We ran HSE06@PBE on a (100)-oriented orthorhombic Ga2InN3 surface [#36] (15.0 Å thick layer) and found that its electron affinity is 4.74 eV.

When a neutral P-site vacancy (next to 1 Ga and 3 In) in trigonal AsGaIn2P2 [#156] (periodic cell with 24 atoms) is calculated with DFT-LDA, the mean outward shift of the defect site's first shell of neighbours is -0.224 Å and the largest shift of a host atom is 0.246 Å.